interstitially dissolved N at the Σ3 (111)[1-10] symmetric tilt grain boundary in CsCl-type NiAl, 1.76 solute atoms per nm²
functional: DFT-r2SCAN
remark: not checked against measurements
minimum E_seg with respect to an equivalent bulk NiAl site (negative if bound): -1.22 eV